Computed values

With HSEsol, we obtain for intermetallic LaAl (Pm-3m, #221) a DOS within ~0.2 eV of EF of 0.216 states/eV per atom and a ⟨vF⟩ of 6.736 10⁵ m/s.
Calculations on intermetallic Pd2AuInSn (P3m1, #156) with DFT (r2SCAN) yield a DOS within ~0.2 eV of EF of 0.394 states/eV per atom, a directionally averaged bare plasma frequency of 6.261 eV, an in-plane Drude plasma frequency of 6.806 eV, a c-axis unscreened plasma energy of 4.995 eV, an orientation-averaged ρλ product of 11.22 10⁻¹⁶ Ω m² and a bulk resistivity × MFP, basal plane of 10.15 10⁻¹⁶ Ω m².
With DFT (PBEsol), we obtain for Ti5Fe (P4/mmm) a DOS within ~0.2 eV of EF of 1.197 states/eV per atom, a polycrystalline shear modulus in the Voigt-Reuss-Hill approximation of 52.82 GPa, an E_Hill of 140.0 GPa, an elastic stiffness c11 of 247.6 GPa, an elastic stiffness c12 of 72.92 GPa and an elastic stiffness c13 of 101.0 GPa.
Calculations on intermetallic Ba3Mg2Zn (P4/mmm, #123) with r2SCAN+D4 yield a DOS within ~0.2 eV of EF of 0.834 states/eV per atom.